{"formula": "tetragonal Cu2Fe3S3", "sg": "I-4m2", "case": "double counting: fixed, bands: pbesol, kelvin: 600", "xc": "PBEsol+DMFT at 600 K with a fixed double counting", "magnetic-ion contribution to the states at the poorer edge of the DMFT gap (0 if there is no gap or a wide band sets it) [%]": 0.00, "average long-lived magnetic moment of the Fe atoms from DMFT [μB]": 2.72}
{"formula": "monoclinic CoSiTe4", "sg": "P2/c", "xc": "r²SCAN+rVV10", "volume per atom [Å3/atom]": 24.4}
{"formula": "rhombohedral Sr3As4O12Cl2", "sg": "R-3", "xc": "r²SCAN+rVV10", "ρ [g/cm3]": 4.45, "cohesive energy E_c [eV atom⁻¹]": 4.73}
{"formula": "orthorhombic Ir2WO7", "sg": "Pmmm", "xc": "r²SCAN+rVV10", "formation energy [eV atom⁻¹]": -1.19}
{"formula": "monoclinic Cu3NiO5", "sg": "C2/c", "xc": "r²SCAN+U", "maximum magnetic moment on an individual atom [μB]": 1.63, "magnetisation μ_0M [T]": 0.13, "absolute value of the spin polarization at E_F [%]": 98, "ferromagnetic stabilization energy relative to the lowest competing magnetic order [meV per magnetic atom]": -18}
{"formula": "hexagonal Y3BO3N2", "sg": "P-6m2", "case": "(11-20) surface", "xc": "r2SCAN", "IP [eV]": 3.65}
{"formula": "trigonal Y2Pt5Bi", "sg": "P-3m1", "xc": "r2SCAN", "G [GPa]": 27, "tensile modulus [GPa]": 76}
{"formula": "Ag2NbSbO6", "sg": "C2", "case": "(001) surface", "xc": "r2SCAN", "IP [eV]": 5.56}